Calculated properties

GGA-PBEsol predicts that Er-substituted wurtzite AlN (4.17% cation-site substitution) (zero external stress, random alloy modelled by one Al₄₆Er₂N₄₈ SQS) has a longitudinal sound speed along c at open circuit of 9.92 km/s.
GGA-PBEsol predicts that wurtzite ZnO with S on 4.17% of the anion sites (stress-free, Zn48O46S2 cell) (remark: not checked against measurements) has a longitudinal sound speed along c at open circuit of 6.34 km/s.
DFT-LDA gives wurtzite-type Al₀.₇₅Sc₀.₂₅N containing Hf at 6.25% of cation sites and charge-balancing cation vacancies at 2.08% of cation sites (zero external stress, random alloy modelled by one Al₃₂Sc₁₂Hf₃N₄₈ SQS) a longitudinal sound speed along c at open circuit of 8.09 km/s.
GGA-PBEsol gives Zn-substituted wurtzite BeO (33.3% cation-site substitution) (zero external stress, random alloy modelled by one Be₃₂Zn₁₆O₄₈ SQS) (remark: not checked against measurements) a longitudinal sound speed along c at open circuit of 8.85 km/s.
r2SCAN meta-GGA gives wurtzite AlN with In on 33.3% of the cation sites ((0001) film at 0% biaxial strain, one quasi-random Al32In16N48 cell) (remark: not checked against measurements) a longitudinal sound speed along c at open circuit of 8.45 km/s.
HSE06 hybrid DFT gives Li-Ti co-doped wurtzite AlN with 2.08% Li and 4.17% Ti on the cation sites (zero external stress, random alloy modelled by one Al₄₅Ti₂LiN₄₈ SQS) a longitudinal sound speed along c at open circuit of 10.68 km/s.
DFT-LDA predicts that Sc-substituted wurtzite GaN (8.33% cation-site substitution) ((0001) film, in-plane biaxial strain +3%, a single quasi-random Ga₄₄Sc₄N₄₈ configuration) (remark: not checked against measurements) has a longitudinal sound speed along c at open circuit of 7.41 km/s.
GGA-PBEsol predicts that wurtzite AlN with Be on 16.7% of the cation sites and Ge on 16.7% of the cation sites (stress-free, one quasi-random Al32Be8Ge8N48 cell) has a longitudinal sound speed along c at open circuit of 10.05 km/s.
r2SCAN+rVV10 gives Ca-Si co-doped wurtzite AlN with 8.33% Ca and 8.33% Si on the cation sites ((0001) film, in-plane biaxial strain +3%, a single quasi-random Al₄₀Ca₄Si₄N₄₈ configuration) (remark: not checked against measurements) a longitudinal sound speed along c at open circuit of 9.93 km/s.
r2SCAN+rVV10 gives Mg-Zr co-doped wurtzite AlN with 16.7% Mg and 16.7% Zr on the cation sites ((0001) film, in-plane biaxial strain +2%, a single quasi-random Al₃₂Mg₈Zr₈N₄₈ configuration) (remark: not checked against measurements) a longitudinal sound speed along c at open circuit of 8.40 km/s.
r2SCAN+rVV10 gives La-substituted wurtzite AlN (25% cation-site substitution) (zero external stress, random alloy modelled by one Al₃₆La₁₂N₄₈ SQS) a longitudinal sound speed along c at open circuit of 7.91 km/s.
r2SCAN meta-GGA predicts that Sb-substituted wurtzite GaN (8.33% cation-site substitution) (zero external stress, random alloy modelled by one Ga₄₄Sb₄N₄₈ SQS) (remark: not checked against measurements) has a longitudinal sound speed along c at open circuit of 7.51 km/s.